Calculated properties

| crystal | symmetry | system | method | remark | result |
|---|---|---|---|---|---|
| gaseous BaI | - | name: barium monoiodide | CCSD(T)//ωB97X-D3(BJ) | not checked against measurements; the neutral has a lower form | ionisation energy (vertical) 4.97 eV; electron affinity E(optimized neutral) − E(optimized anion) 1.20 eV |
| polar orthorhombic (Pca21) Hf0.5Zr0.5O2 with Lu on 12.5% of the cation sites and Nb on 12.5% of the cation sites | - | stress-free, one quasi-random Hf12Zr12Lu4Nb4O64 cell, single domain, axis 1 the long one and 3 along the polarization as counted from fluorite | DFT (LDA) | not checked against measurements | piezoelectric coefficient e33 -1.63 C/m²; piezoelectric coefficient e31 -1.48 C/m²; piezoelectric coefficient e32 -1.57 C/m²; piezoelectric coefficient e15 -0.22 C/m²; piezoelectric coefficient e24 0.79 C/m² |
| wurtzite Al0.75Sc0.25N with 2.08% Ca and 2.08% Si on the cation sublattice | - | zero stress, one Al34Sc12SiCaN48 special quasirandom structure (SQS) | r²SCAN+rVV10 | - | ε_⊥(0) relative to c at fixed strain 9.18; static dielectric tensor component ε_33 at fixed strain 12.03 |
| monoclinic ZrO2 | - | Nb on the Zr site, charge state +1 | DFT (r2SCAN) | such values missed their lab check | O 1s initial-state CLS (binding-energy scale, perfect-crystal reference) of one atom at a distance of 1.9 Å from the defect centre 0.83 eV; O 1s initial-state CLS (binding-energy scale, perfect-crystal reference) of one atom at a distance of 2.0 Å from the defect centre 0.60 eV; ΔE_B(O 1s) relative to the perfect crystal (initial state, mean of 3 atoms 2.1 Å from the defect centre) 0.47 eV; O 1s initial-state CLS (binding-energy scale, perfect-crystal reference) of one atom at a distance of 2.2 Å from the defect centre 0.36 eV; O 1s initial-state CLS (binding-energy scale, perfect-crystal reference) of one atom at a distance of 2.3 Å from the defect centre 0.20 eV; O 1s initial-state CLS (binding-energy scale, perfect-crystal reference) of one atom at a distance of 3.7 Å from the defect centre 0.15 eV |
| gaseous SiF2(OEt)⁻ | - | singlet, anion of: ethoxodifluorosilicon | ωB97X-D3(BJ) | - | zero point energy (ZPE) 2.051 eV |
| gas-phase dissociative electron attachment e⁻ + MoCl2(NCMe)2 → MoCl2(NCMe)⁻ + MeCN | - | NCMe: acetonitrile | ωB97M-V//ωB97X-D3(BJ) | not checked against measurements; a ground state's spin is unsure | thermodynamic threshold energy at 0 K -1.01 eV |
| loss of one H atom from adsorbed CH3CHCH2 to the N/Ti-terminated TiN(100) surface, leaving CH3CCH2* and H* | - | - | r²SCAN+rVV10//rev-vdW-DF2 | the same calculation in rev-vdW-DF2 missed its lab check | activation energy from the adsorbed reactant 1.49 eV; transition-state energy relative to the gas-phase reactant 0.84 eV |
| Os | P63/mmc | freestanding [2-1-10]-oriented nanowire, 0.44 nm in diameter,, 3 atoms per period | PBEsol on rescaled r²SCAN geometries | - | highest atom-resolved magnetic moment 0.54 Bohr magnetons; lowest signed atom-resolved magnetic moment (positive along the largest moment) 0.50 Bohr magnetons; Σμ_i over all atoms in the 3-atom cell 1.54 Bohr magnetons |
| Mo5Si3 | I4/mcm | ideal stoichiometry | r²SCAN + transition-state theory with r²SCAN vibrations | this method missed its lab check on diffusion in compounds; a lower path may exist | Arrhenius activation energy of the c-axis mass-transport diffusion coefficient of complete formula units (not a tracer coefficient) at 300 °C 3.24 eV; base-10 logarithm of the formula-unit diffusion coefficient for net, non-tracer transport parallel to c, in cm²/s, at 100 °C -44.5; base-10 logarithm of the formula-unit diffusion coefficient for net, non-tracer transport parallel to c, in cm²/s, at 300 °C -29.2; base-10 logarithm of the formula-unit diffusion coefficient for net, non-tracer transport parallel to c, in cm²/s, at 400 °C -25.0; pre-exponential factor of the net-transport (non-tracer) diffusion coefficient of whole formula units along the c axis 0.2 cm²/s; activation volume of the effective mass-transport diffusion coefficient of complete formula units, non-tracer, ∥ c 0.43 atomic volumes |
| WSi2 | I4/mmm | Co on the W site, rich limits from the elemental reference phases or the onset of spontaneous vacancy formation, neglecting secondary compound phases | optB86b-vdW on r²SCAN geometries | not checked against measurements; may not be converged with the cell's size; the lone guest isn't fully relaxed | E_sol(Co), W-rich, μ_Co = E_bulk(Co) 1.48 eV; E_sol(Co), Si-rich, μ_Co = E_bulk(Co) 0.56 eV |
| wurtzite ZnO | P63mc | C on O's site, neutral, 2 unpaired electrons, 1e20 defects/cm³ | HSE06 (partly with r²SCAN force constants) + T-matrix and Boltzmann transport | the same calculation in r2SCAN missed its lab check; leaves out scattering by the defect's spin or reorientation; the change in the bonds probably reaches beyond the atoms calculated; from a small supercell, whose images affect the defect strongly | mean inverse phonon lifetime at 1.5 THz from defect-induced force-constant changes alone 21 ns⁻¹; mean inverse phonon lifetime at 2 THz from defect-induced force-constant changes alone 49 ns⁻¹; mean inverse phonon lifetime at 3 THz from defect-induced force-constant changes alone 39 ns⁻¹; mean inverse phonon lifetime at 4 THz from defect-induced force-constant changes alone 23 ns⁻¹ |
| gas-phase dissociative electron attachment e⁻ + InMe(NEt2) → InMe⁻ + NEt2 | - | - | ωB97M-V//ωB97X-D3(BJ) | not checked against measurements | thermodynamic threshold energy at 0 K 0.91 eV |
| OH-terminated α-Al2O3(0001) with 15.3 bridging OH nm⁻² | - | band of the O-H stretch of hydrogen-bonded OH bonded to two Al and Hf (2 modes per cell) at the reacting site before the step O-H* + O-HfCl3* → (O)2HfCl2* + HCl (earlier: HfCl4 binds at O-H and loses Cl as HCl), cell area 1.4 nm² | r²SCAN+rVV10 | - | average length of the stretching bonds 0.986 angstrom; Cartesian interatomic force constant along the bond 38.9 eV/Å²; H···O hydrogen-bond length 2.03 angstrom |
| an extra Mo atom in amorphous Zr2Al2O7 | - | Fermi level at mid-gap | r²SCAN+rVV10 on r²SCAN geometries | not checked against measurements; a learned potential made the glass | charge state with the lowest formation energy 3 e |
| bare amorphous HfO2 | - | reaction BuSH → SBu* + H* (by S-H scission; BuSH = butanethiol), 1.19 nm² cell | rev-vdW-DF2//r²SCAN+rVV10 | not checked against measurements; one patch of a glass that a learned potential made | annealed-surface reaction energy, separated reactants to adsorbed products -1.95 eV |
| bare (0001)-oriented ruthenium surface | - | Si atom (in SiH; bonded to H, and to 3 Ru of the surface) of reacted SiH2 (split into SiH (on Ru) and H (on Ru)), areal coverage of 0.99 per square nanometer | PBEsol ΔSCF on r²SCAN+rVV10 geometries | its lab check passed, but had no case like this; other products may be lower | Si 2p3/2 core-level binding energy relative to E_F (calibrated against one experimental peak) 98.95 eV |